* ZrSi$_2$(s) formation via ZrBr$_4$(g) + 4 SiH$_2$Cl$_2$(g) → ZrSi$_2$(s) + 2 SiCl$_2$(g) + 4 HBr(g) + 4 HCl(g): rev-vdW-DF2 (remark: this method missed its lab check, putting depositions too far uphill) electronic contribution to the reaction energy 9.06 eV, Gibbs free energy change at 200 °C for gaseous reactants and products each at 1 bar 5.72 eV, Gibbs free energy change at 300 °C for gaseous reactants and products each at 1 bar 5.08 eV, Gibbs free energy change at 400 °C for gaseous reactants and products each at 1 bar 4.44 eV